Simulation summary

r²SCAN+rVV10 gives the BaYCuSe3 (010) surface (No. 63) (Ba-terminated, with 2 Se beneath, from the bulk band edges) a conduction band minimum below the vacuum level of 1.31 eV.
r²SCAN with HSE06 band edges gives a H interstitial defect in Bi4Cu4S9 (No. 62) (in the growth that favours it most) a formation energy with the Fermi level at midgap of 1.06 eV.